At the GGA-PBEsol level, ZnTl2Cl2 (space group I4/mmm, #139) (remark: doubtful) shows an orientationally averaged effective hole mass (harmonic average) of 1.879 m_e.